Calculated properties

| formula | space group | functional | result |
|---|---|---|---|
| BaCrO3 | P4/mbm | r²SCAN | volume 12.1 Å³/atom |
| Sr5CaRu3H18 | Imm2 | r²SCAN | calculated band gap 2.61 eV |